Simulation summary

r²SCAN gives an In atom (with a share of the trapped electrons; neighbours O at 2.11, 2.13, 2.27 and 2.56 Å; nearest metal In at 2.94 Å; 3.6 Å from the defect) at interstitial H (charge -1; as a hydroxyl; nearest metals Zn at 2.2 Å, Ga at 2.2 Å, Ga at 2.6 Å, Zn at 2.8 Å and In at 3.1 Å) in amorphous InGaZnO4 (remark: such values missed their lab check, which had only other elements; a learned potential made the glass; metals trap two of the electrons, and in HSE06 such forms are almost never as stable as charge +1; includes a lasting rearrangement of the glass) a nuclear quadrupole interaction constant C_Q(¹¹⁵In) of 319 MHz and an EFG tensor asymmetry of 0.37.
LAK on r²SCAN geometries predicts that an In atom (bonded to 5 O at 2.03 to 2.19 Å) in amorphous In-Ga-Zn-O (In:Ga:Zn = 4:2:3) (quenched, defect-free, sample ID 4) (remark: such values missed their lab check, which had only other elements; a learned potential made the glass; the sign means little, as η is near 1) has a nuclear quadrupole interaction constant C_Q(¹¹⁵In) of 341 MHz.